First-principles data

rearranged amorphous Al<sub>2</sub>O<sub>3</sub> with OH, then modified by adding 0.9 HCl per nm², recoil ejection of Cl from the surface, kick along the outward normal to the Cl atom, which has 1 Cl-Al bond to the surface and lies 0.34 Å below the highest atom, 1.11 nm² cell at 0 K by r²SCAN (remark: a learned potential made the glass) → length of its Cl-Al bond to the surface (before the kick) 2.18 Å, Bader charge of the kicked Cl (before the kick) -0.84 e, mean Bader charge of the Al bonded to it (before the kick) 2.49 e